Crystal  Case  Method  Result
intermediate in the aqueous cleavage of the Si-C bond of Si(OH)3-CH2F (a cluster model of a low-k film, as made or after a plasma) by OH⁻  3 further explicit waters, etchant at 1 mol/L, associative path; at this point: adduct  ωB97M-V/SMD//B3LYP-D4  Wiberg bond index of the Si–C bond to the leaving group 0.70; intrinsic atomic orbital (IAO) charge on the Si center 1.77 e; IAO-derived partial atomic charge on the C being displaced -0.39 e
first transition state in the aqueous oxidation of the Si-C bond of Si(OSiH3)2(OH)-CH3 (a cluster model of a low-k organosilicate) by H2O2 with F⁻  3 further explicit waters, etchant at 1 mol/L, its parts already together, multistep oxidation; at this point: Si-O forms and H transfer  ωB97M-V/SMD//B3LYP-D4  Wiberg bond index of the Si–C bond to the leaving group 0.79; intrinsic atomic orbital (IAO) charge on the Si center 1.77 e; IAO-derived partial atomic charge on the C being displaced -0.92 e; Wiberg bond order of the Si–O bond being formed 0.31
second transition state in the aqueous cleavage of the Si-C bond of Si(OH)3-CF3 (a cluster model of a low-k film, as made or after a plasma) by HF  3 further explicit waters, etchant at 1 mol/L, associative path; at this point: Si-C breaks and 3 H transfers  ωB97M-V/SMD//B3LYP-D4  Wiberg bond index of the Si–C bond to the leaving group 0.11; intrinsic atomic orbital (IAO) charge on the Si center 1.97 e; IAO-derived partial atomic charge on the C being displaced 0.36 e